Simulation summary

## zinc-blende GeSi, Ir_{Si} center, ordered model, charge +1, no free-carrier scattering, 1e20 defects/cm³
r2SCAN + T-matrix and Boltzmann transport results
remark: this method missed its lab check on dopants that give free carriers; the real, disordered material conducts heat much less well
lattice thermal conductivity at 300 K (free paths limited by boundaries to 20 nm): 7.79 W/(m K)
lattice thermal conductivity at 300 K (free paths limited by boundaries to 100 nm): 15.3 W/(m K)
lattice thermal conductivity at 300 K (free paths limited by boundaries to 1000 nm): 24.1 W/(m K)

## iridium monosilicide (IrSi) in Pnma, free-standing [001] NW (diameter 0.86 nm), 26 atoms per repeat, as Ir13Si13, 300 K, current along the wire
PBEsol on rescaled r2SCAN geometries results
remark: not checked against measurements
ballistic conductance: 2.06 G₀
ballistic conductance per cross-sectional area: 0.274 ×10¹⁵ S/m²
ratio to the bulk's ballistic conductance per area: 0.830
ratio to the bulk's conductivity (at the same constant relaxation time): 0.577

## amorphous 1:1:2 indium-gallium-zinc oxide, Zn atom (neighbours O at 1.90, 1.95 and 2.08 Å; H at 1.61 Å; nearest metal In at 3.21 Å; 1.61 Å from the defect) at interstitial H (charge -1; as H on metal; nearest metals Zn at 1.6 Å, Ga at 1.8 Å, Zn at 2.9 Å, Ga at 3.0 Å and Ga at 3.3 Å)
r2SCAN results
remark: not checked against measurements; a learned potential made the glass; usually not the lowest form at this charge; includes a lasting rearrangement of the glass; without the cell's charged background, about 0.2 eV higher per unit of positive charge; with the core hole its sign may differ
initial-state Zn 1s binding-energy shift (relative to its element's mean in the defect-free film): -0.23 eV
initial-state Zn 1s binding-energy shift (relative to the same atom without the defect): -0.62 eV

## F interstitial in amorphous In-Ga-Zn-O (In:Ga:Zn = 1:4:1), at a site where it rests at charge -1 as a fluoride ion, with F bonded to Ga at 1.90 Å, In at 2.19 Å, Fermi level at the conduction band minimum, against ½F2
r2SCAN results
remark: a learned potential made the glass; not checked against measurements; one site in one model; includes a lasting rearrangement of the glass
formation energy (charge -1): -3.83 eV

## Ruddlesden-Popper phase Sr4Ti3O10 with 1 La-for-Sr and 1 Sc-for-Ti substitutions per 2 formula units, lowest arrangement found, stress-free, space group P1, the ideal Ruddlesden-Popper cell's axes a ≤ b
r2SCAN+rVV10 results
remark: this method missed its lab check; the Ruddlesden-Popper cell can't hold tilts that may lower it; the cell is polar, so this may be a frozen ferroelectric's response
soft-mode frequency along a: 92 cm-1
soft-mode frequency along b: 123 cm-1
soft-mode frequency along c: 321 cm-1
soft-mode share of the ionic permittivity along a: 0.31
soft-mode share of the ionic permittivity along b: 0.33
soft-mode share of the ionic permittivity along c: 0.22

## F migration toward the Co/Si-terminated (100) face of CoSi from just beneath it, the most weakly bound atom of an adsorbed layer of 5.1 F atoms/nm² (4 per cell), with the others left on the surface, from its most stable site 2.15 to 4.3 Å deep to that up to 2.15 Å deep
RPBE on rescaled rev-vdW-DF2 geometries results
remark: not checked against measurements; metastable, as a structure with a displaced host atom lies lower; the saddle leads to a state with a displaced host atom; not the effective barrier, as the route passes a lower minimum that would trap the atom
energy of the saddle point relative to the starting site (without zero-point energy): 0.48 eV

## clean InAs(110) slab, surface As atom (bonded to 3 In, and to Al of the adsorbate; 0.2 Å below the adsorbate-free surface's top heavy atom; one of 2 alike) beside the adsorbed product of the step AlMe3 → AlMe2* + Me*, coverage 0.64 per nm²
r2SCAN ΔSCF on r2SCAN+rVV10 geometries results
remark: its lab check passed, but had no case like this; the product may have lower forms
core-level As 3d5/2 binding-energy shift (relative to the substrate's own line): -0.03 eV
initial-state part of the As 3d5/2 shift (relative to the substrate's own line): -0.21 eV
final-state (screening) part of the As 3d5/2 shift (relative to the substrate's own line): 0.18 eV

## antipolar Pbca ZrO2 (100) slab in vacuum (6 cation layers), indexed on a 10.1 × 5.3 × 5.1 Å cell, with 1 × (O replaced by NH) on each face per 27 Å² cell
HSE06 on r2SCAN+rVV10 geometries results
remark: not checked against measurements; the bare film is only metastable; sensitive to the arrangement of H
change in ionisation energy from the bare film (from the bulk band edge, mean of both faces): -0.85 eV

## association complex formed by TaH(CH3)2Cl2 and AlH3 in the gas phase before they exchange ligands to yield TaH2(CH3)Cl2 and AlH2(CH3), singlet
ωB97X-D3(BJ) results
Al-C distance (bond that the reaction forms): 3.18 Å
Al-C Mayer bond order (bond that the reaction forms): 0.03

## wurtzite zinc oxide in P63mc, V_{O}-Ag_{Zn} complex, net spin 1 μB at charge +2 and 0 μB at charge +1
HSE06 results
remark: one vibration describes it poorly; such barriers missed their lab check, and real ones can be far lower
classical capture barrier from the configuration-coordinate curves (electron capture at charge +2): 1.11 eV
classical capture barrier from the configuration-coordinate curves (hole capture at charge +1): 0.13 eV

## indium gallium oxide (amorphous, 2 In per 1 Ga), O atom (bonded to 3 In and 1 Ga; 3.85 Å from the defect) at an O vacancy holding two H (charge +2; as one H on metal and a hydroxyl; the missing O was bonded to 4 In; nearest metals In at 2.1 Å, In at 2.2 Å, In at 2.5 Å, In at 2.6 Å and Ga at 3.6 Å)
r2SCAN results
remark: such values missed their lab check; a learned potential made the glass
quadrupole coupling C_Q of ¹⁷O: -3.07 MHz
field-gradient asymmetry η: 0.85

## Si diffusion along the coincidence interface of Cu(111) with Si-terminated 3C-SiC(111), matched at 13:9 surface cells, rotated by 13.9°, SiC strained by -1.4% and -1.4%
r2SCAN results
remark: this method missed its lab check; an idealized interface; may depend on the cell's width
activation energy in the easiest direction minus the bulk's: 0.18 eV
activation energy in the easiest direction minus the bulk's, plus the segregation energy: -0.17 eV

## W((CH3)3CN)2(N(CH3)2)2 adsorbed on Si-terminated tetragonal WSi2(112)
rev-vdW-DF2 results
remark: this method missed its lab check
adsorption energy (negative if bound): -3.12 eV

## tungsten carbide (WC) in P-6m2, free-standing (0001) slab, 0.71 nm thick,, 5 atomic layers, both faces W-terminated, with 6.8 O atoms/nm² adsorbed in an ordered layer on the top face, 300 K, current along [1-100]
PBEsol + non-self-consistent spin-orbit coupling on rescaled r2SCAN geometries results
remark: not checked against measurements
ballistic conductance per width: 4.62 G₀/nm
ballistic conductance per cross-sectional area: 0.507 ×10¹⁵ S/m²
ratio to the bulk's ballistic conductance per area: 1.70
ratio to the bulk's conductivity (at the same constant relaxation time): 1.52
ratio to the clean film's ballistic conductance (along the same crystal direction): 0.753

## the gas-phase ligand exchange Nb(CH3)2F3 + Al(CH3)3 → Nb(CH3)3F2 + Al(CH3)2F
collision theory for hard spheres 5 Å across results
remark: not checked against measurements; no saddle was found, and the real rate may be far lower
log10 of an upper bound on the rate constant in cm³ molecule⁻¹ s⁻¹ (100 °C, high-pressure limit): -9.5
log10 of an upper bound on the rate constant in cm³ molecule⁻¹ s⁻¹ (200 °C, high-pressure limit): -9.5
log10 of an upper bound on the rate constant in cm³ molecule⁻¹ s⁻¹ (300 °C, high-pressure limit): -9.4
log10 of an upper bound on the rate constant in cm³ molecule⁻¹ s⁻¹ (400 °C, high-pressure limit): -9.4

## bare hexagonal La2O3(0001), ordered monolayer of the carboxylic acid C7H6O2 (R-COOH → RCOO* + H*, R = phenyl, H* on a surface anion), 2.99 molecules per nm², 2 per cell
rev-vdW-DF2 results
remark: not checked against measurements; includes a rearrangement of the surface
reaction energy per molecule (from the uncoated surface and the gas, negative if favourable): -2.18 eV
reaction energy per area (from the uncoated surface and the gas, negative if favourable): -6.5 eV/nm²

## interstitial carbon at the asymmetric 35.4° Σ27 grain boundary (1 -4 1)/(-11 -4 5) in face-centred cubic iridium, site ranked 47 of 148 from the most stable by a learned potential, 1.06 solute atoms per nm²
LAK + Landauer transport results
remark: the same calculation in r2SCAN missed its lab check on pure metals' clean boundaries
specific resistance added to the clean boundary's: 0.063 fΩ m²
specific resistance: 0.712 fΩ m²
mean electron reflection probability (incident from the (1 -4 1) grain): 59.2 %
mean electron reflection probability (incident from the (-11 -4 5) grain): 58.4 %
Landauer conductance per area: 0.8256 ×10¹⁵ S/m²

## clean β-Si3N4(0001) surface, O atom (bonded to C and Ti; one of 2 alike) of intact adsorbed Ti(OiPr)4, coverage 0.67 per nm²
r2SCAN+rVV10 results
remark: the surface is metastable, as it has a lower form
bond length O-C: 1.41 Å
bond length O-Ti: 1.80 Å
height above the adsorbate-free surface's top heavy atom: 2.4 Å

## the reaction CoH(PF3)4* → Co(PF3)4* + H* on Si-terminated CoSi2(111) precovered with 6.1 Co per nm², 1.49 nm² cell
rev-vdW-DF2 results
remark: this method missed its lab check on clean surfaces' barriers; the barrier may be far too high, as the path may not begin at the reactant's lowest pose; the program warned about an electronic state; only an estimate, as no saddle converged
energy of the transition state relative to the gas-phase reactant: -0.71 eV

## hydroxylated (101) surface of α-cristobalite SiO2, 4.9 OH nm⁻², all single silanols, reaction O-Sb(OEt)2* → O-Sb(OH)(OEt)* + CH2=CH2 (alkene elimination; following O-H* + Sb(OEt)3 → O-Sb(OEt)2* + EtOH; the grafted Sb is bonded to one O of the surface), 1.63 nm² cell
transition-state theory on HSE06-D3(BJ)//r2SCAN+rVV10 results
remark: not checked against measurements
log10 of the rate constant of crossing the barrier in s⁻¹ (100 °C): -17.0
log10 of the rate constant of crossing the barrier in s⁻¹ (200 °C): -10.7
log10 of the rate constant of crossing the barrier in s⁻¹ (300 °C): -6.5
log10 of the rate constant of crossing the barrier in s⁻¹ (400 °C): -3.6

## gas-phase abstraction pathway from SiH(CH3)3 + CH3 to Si(CH3)3 + CH4
transition-state theory with Eckart tunneling on PBE0-D3(BJ)//ωB97X-D3(BJ) results
log10 of the rate constant in cm³ molecule⁻¹ s⁻¹ (100 °C, high-pressure limit): -15.2
log10 of the rate constant in cm³ molecule⁻¹ s⁻¹ (200 °C, high-pressure limit): -14.7
log10 of the rate constant in cm³ molecule⁻¹ s⁻¹ (300 °C, high-pressure limit): -14.3
log10 of the rate constant in cm³ molecule⁻¹ s⁻¹ (400 °C, high-pressure limit): -14.0

## indium gallium oxide (amorphous, 1 In per 2 Ga), O atom (neighbours Ga at 1.80 Å (which has 4 O), Ga at 1.85 Å (4 O), In at 2.22 Å (6 O); 3.24 Å from the defect) at an O vacancy holding one H (charge +1; as H on metal; the missing O was bonded to 3 Ga; nearest metals Ga at 1.9 Å, Ga at 1.9 Å, Ga at 2.6 Å, In at 3.2 Å and Ga at 3.3 Å)
r2SCAN results
remark: not checked against measurements; a learned potential made the glass; without the cell's charged background, about 0.2 eV higher per unit of positive charge; with the core hole its sign may differ
initial-state O 1s binding-energy shift (relative to its element's mean in the defect-free film): 0.16 eV
initial-state O 1s binding-energy shift (relative to the same atom without the defect): -0.29 eV

## Mo(110)-(2×1)-O (θ = 1/2, 3-fold hollow sites), Cl atom (bonded to 3 Mo of the surface) of reacted TaCl5 (split into Cl4Ta (on Mo and O) and Cl (on Mo)), coverage 0.89 per nm²
r2SCAN ΔSCF on r2SCAN+rVV10 geometries results
remark: not checked against measurements; other products may be lower
core-level Cl 2p3/2 binding-energy shift (relative to Cl bonded to Ta in gaseous TaCl5, a mean over 5 such atoms, after adding the adsorbate-free surface's work function): -1.99 eV
initial-state part of the Cl 2p3/2 shift (relative to Cl bonded to Ta in gaseous TaCl5, a mean over 5 such atoms, after adding the adsorbate-free surface's work function): 0.57 eV
final-state (screening) part of the Cl 2p3/2 shift (relative to Cl bonded to Ta in gaseous TaCl5, a mean over 5 such atoms, after adding the adsorbate-free surface's work function): -2.56 eV

## the transition state for diffusion of B into the Si/Ti-terminated C54-TiSi2(131) surface, axes a < b < c, 1.4 B atoms/nm², between its most stable site on the surface and that up to 2.15 Å deep
rev-vdW-DF2 results
remark: the saddle leads to a state with a displaced host atom
vibrational frequency of B in the fixed host (lower of two modes across the path): 412 cm⁻¹
vibrational frequency of B in the fixed host (higher of two modes across the path): 623 cm⁻¹